DFT (r2SCAN) gives oxygen vacancy in low-density amorphous InGaZnO4 (5.53 g/cm³) (mean of O bonded to 2 In and 1 Zn) (remark: a learned potential made the glass; not checked against measurements) an energy relative to the average O site (charge +2) of -0.11 eV.